Within r²SCAN+D3(BJ), neutral lithium in an interstitial position in TeSe₂ [C2] (24 atoms per supercell) is found to have a maximum host-atom displacement of 0.604 angstrom.